Within r2SCAN, hexagonal Ru6V7B8 in P6/m, hexagonal is found to have an imaginary dielectric function ε_2 (interband only) at 3 eV of 29 and an imaginary dielectric function ε_2 (interband only) at 5 eV of 12.
Within r2SCAN+rVV10, monoclinic PuLi2Cs2S4 in C2/m, monoclinic is found to have an effective DOS N_v (T = 300 K) of 2.1e+20 per cm³, a ΔE to next VB (same spin) of 0.00 eV and an energy separation between the spin-up and spin-down valence-band maxima of 0.34 eV.
orthorhombic Ga9Ir2Sc3 in Immm, orthorhombic was studied in r2SCAN, where its average volume of scandium atoms by Bader partitioning equals 11.8 Å³, its average volume of iridium atoms by Bader partitioning equals 21.8 Å³ and its average volume of gallium atoms by Bader partitioning equals 16.8 Å³.
Within r2SCAN, orthorhombic K2SbO6P in Pnma, orthorhombic is found to have an electron effective mass m* of 0.68 mₑ.